DFT results

When ZrMo2N (space group P4/nmm) is calculated with r2SCAN meta-GGA, the net moment is 0.00 μB/atom. We ran r²SCAN+rVV10 on Cd2Ge2As3P (space group No. 5) and found that its net moment is 0.00 μB/atom. We ran r2SCAN meta-GGA on AgScTe2 (silver scandium telluride) (space group No. 113) and found that its net moment is 0.00 μB/atom. When LaOI (space group P4/nmm) is calculated with HSE06+D3, the net moment is 0.00 μB/atom. When Y2MgZn3 intermetallic (space group No. 164) is calculated with r2SCAN meta-GGA, the net moment is 0.00 μB/atom. We ran r2SCAN meta-GGA on Al2SnO5 (aluminum tin oxide) (space group No. 58) and found that its net moment is 0.00 μB/atom. When SrZrGeO5 (space group C2/c) is calculated with r2SCAN meta-GGA, the net moment is 0.00 μB/atom. We ran r²SCAN+rVV10 on NaInSe2 (sodium indium selenide) (space group No. 227) and found that its net moment is 0.00 μB/atom. We ran r2SCAN meta-GGA on Tb3RhGe3 (terbium rhodium germanide) (space group No. 12) (remark: 4f moments left out) and found that its net moment is 0.00 μB/atom. When V2Si2O7 (space group Fd-3m) is calculated with r2SCAN meta-GGA (remark: the magnetic order is undecided), the net moment is 0.36 μB/atom. We ran r²SCAN+rVV10 on La5As4Br (space group No. 87) and found that its net moment is 0.00 μB/atom. We ran r²SCANh on Tl2Cu2ZrTe4 (thallium copper zirconium telluride) (space group No. 12) and found that its net moment is 0.00 μB/atom.